First-principles data

| crystal | symmetry | theory | result |
|---|---|---|---|
| Ba8AuO2 | C2/m, No. 12 | r²SCAN+rVV10 | first-neighbor distance r(Ba–O) 2.44 Å; first-neighbor distance r(Ba–Au) 3.23 Å |
| Cs2GeI2Br2 | I4/mmm, No. 139 | r²SCAN+rVV10 | first-neighbor distance r(Ge–Br) 2.81 Å; first-neighbor distance r(Ge–I) 2.90 Å; first-neighbor distance r(Cs–Br) 3.53 Å |
| LaAu9Sn2 | R-3m, No. 166 | r2SCAN | shortest Au–Au distance 2.79 Å; first-neighbor distance r(Au–Sn) 3.18 Å; first-neighbor distance r(La–Au) 3.25 Å |
| Zr4PdPt | P4/mcc | r2SCAN | shortest Pd–Pd distance 2.72 Å; shortest Pt–Pt distance 2.72 Å; first-neighbor distance r(Zr–Pt) 2.85 Å |
| ScZrZn4 | F-43m, No. 216 | r2SCAN | shortest Zn–Zn distance 2.60 Å; first-neighbor distance r(Sc–Zn) 3.05 Å; first-neighbor distance r(Zr–Zn) 3.05 Å |
| NaAlMo2O8 | C2/c | r2SCAN | first-neighbor distance r(Mo–O) 1.72 Å; first-neighbor distance r(Al–O) 1.88 Å; first-neighbor distance r(Na–O) 2.37 Å |
| Ba2PdAgAl6 | R-3m, No. 166 | r2SCAN | first-neighbor distance r(Pd–Al) 2.47 Å; first-neighbor distance r(Ag–Al) 2.71 Å; first-neighbor distance r(Ba–Al) 3.59 Å |
| Pr3Co11B4 | P6/mmm, No. 191 | r2SCAN | first-neighbor distance r(Co–B) 2.07 Å; shortest Co–Co distance 2.45 Å; first-neighbor distance r(Pr–Co) 2.92 Å |
| C12H14Cl2N2 | Pnnm, No. 58 | r²SCAN+rVV10 | first-neighbor distance r(C–H) 1.08 Å; first-neighbor distance r(C–N) 1.35 Å; shortest C–C distance 1.38 Å; first-neighbor distance r(H–Cl) 2.43 Å |
| Ta2V4Ga3N3 | C2/c, No. 15 | r2SCAN | first-neighbor distance r(V–N) 2.02 Å; first-neighbor distance r(Ta–N) 2.13 Å; first-neighbor distance r(V–Ga) 2.68 Å |
| PuTiO3Cl | C2/m | r²SCAN+U | first-neighbor distance r(Ti–O) 1.86 Å; first-neighbor distance r(Pu–O) 2.24 Å; first-neighbor distance r(Pu–Cl) 2.95 Å |
| Zr2NbRh5 | Pbam, No. 55 | r2SCAN | first-neighbor distance r(Nb–Rh) 2.60 Å; first-neighbor distance r(Zr–Rh) 2.71 Å |
| NiCuSn2 | P-3m1, No. 164 | r2SCAN | first-neighbor distance r(Ni–Cu) 2.53 Å; first-neighbor distance r(Ni–Sn) 2.60 Å |
| GdNiO3 | R-3c, No. 167 | r²SCAN+U | first-neighbor distance r(Ni–O) 1.94 Å; first-neighbor distance r(Gd–O) 2.27 Å |
| Y3RuAg2 | P4/mmm, No. 123 | r2SCAN | first-neighbor distance r(Y–Ru) 2.96 Å; first-neighbor distance r(Y–Ag) 3.11 Å |
| Tl3Ca2USe6 | C2/m, No. 12 | r²SCAN+rVV10 | first-neighbor distance r(U–Se) 2.76 Å; first-neighbor distance r(Ca–Se) 2.94 Å; first-neighbor distance r(Tl–Se) 3.24 Å |
| Ba2AgIn | P4/mmm, No. 123 | r2SCAN | first-neighbor distance r(Ba–Ag) 3.57 Å; first-neighbor distance r(Ba–In) 3.67 Å |
| Tm2Fe17C3 | R-3m, No. 166 | r2SCAN | first-neighbor distance r(Fe–C) 1.88 Å; shortest Fe–Fe distance 2.42 Å; first-neighbor distance r(Tm–C) 2.50 Å |
| ScHf4N4 | I4/m, No. 87 | r2SCAN | first-neighbor distance r(Hf–N) 2.17 Å; first-neighbor distance r(Sc–N) 2.29 Å |
| CsMgAsO4 | R-3, No. 148 | r2SCAN | first-neighbor distance r(As–O) 1.67 Å; first-neighbor distance r(Mg–O) 2.08 Å; first-neighbor distance r(Cs–O) 2.98 Å |
| Rh2MnIn | P4/mmm | r2SCAN | first-neighbor distance r(Rh–Mn) 2.67 Å; first-neighbor distance r(Rh–In) 2.75 Å |
| Sc6C2I11 | P-1, No. 2 | r²SCAN+rVV10 | shortest C–C distance 1.41 Å; first-neighbor distance r(Sc–C) 2.06 Å; first-neighbor distance r(Sc–I) 2.80 Å |
| Ca3Cu2Zn2Sb4 | P-3m1, No. 164 | r2SCAN | first-neighbor distance r(Cu–Sb) 2.56 Å; first-neighbor distance r(Zn–Sb) 2.68 Å; first-neighbor distance r(Ca–Sb) 3.21 Å |
| PdZn2Al6 | Immm, No. 71 | r2SCAN | first-neighbor distance r(Pd–Al) 2.53 Å; first-neighbor distance r(Zn–Al) 2.56 Å |
| MoMn2GeN | P4/mbm, No. 127 | r2SCAN | first-neighbor distance r(Mn–N) 1.97 Å; first-neighbor distance r(Mo–N) 2.07 Å; first-neighbor distance r(Mn–Ge) 2.59 Å |
| CoSb2O3I2 | P-1, No. 2 | r²SCAN+U+rVV10 | first-neighbor distance r(Co–O) 1.98 Å; first-neighbor distance r(Sb–O) 2.02 Å; first-neighbor distance r(Co–I) 2.67 Å; first-neighbor distance r(Sb–I) 3.12 Å |
| ZnOs2O6 | P4_2/mnm, No. 136 | r2SCAN | first-neighbor distance r(Os–O) 1.93 Å; first-neighbor distance r(Zn–O) 2.07 Å |
| Sr5Mg2 | C2/c, No. 15 | r2SCAN | first-neighbor distance r(Sr–Mg) 3.56 Å |
| Ta4BSe5 | C2/m | r2SCAN | first-neighbor distance r(Ta–B) 2.15 Å; first-neighbor distance r(Ta–Se) 2.56 Å |
| Ba4SbS2 | Cmcm, No. 63 | r²SCAN+rVV10 | first-neighbor distance r(Ba–S) 3.08 Å; first-neighbor distance r(Ba–Sb) 3.47 Å |
| SrPtCuGa2 | P4/nmm, No. 129 | r2SCAN | first-neighbor distance r(Cu–Ga) 2.47 Å; first-neighbor distance r(Pt–Ga) 2.53 Å; first-neighbor distance r(Sr–Cu) 3.28 Å |
| Ca5CuO6 | C2/m, No. 12 | r²SCAN+U | first-neighbor distance r(Cu–O) 2.07 Å; first-neighbor distance r(Ca–O) 2.30 Å |